Calculated properties

MVS predicts that the (10-10) surface of Ba2MgSn6 [P-3m1] (6.0 Å film) (remark: doubtful) has a density of states within about 0.2 eV of the Fermi energy of 0.365 states/eV per atom.